crystal & system & method & remark & d(Al–O) between the attacked and leaving atoms [Å] & internuclear distance r between the target aluminum and the molecule's hydrogen atom that attacks it [Å] & distance of the transferred hydrogen from the incoming molecule's attacking hydrogen [Å] & interatomic distance between the departing O and the migrating H [Å] \\
\hline
a-Zr2Al2O7 & reaction Al-O + H2 → Al-H + H-O of one molecule with one Al-O bond, d(Al–O) = 1.83 Å, chosen as typical, attacked AlO_5 site, leaving O coordinated by 2 Al and 1 Zr (105°, 152° to the bond), molecule beside the bond, unreacted & r2SCAN+rVV10 & a learned potential made the glass & 1.85 & 2.44 & 0.74 & 2.45 \\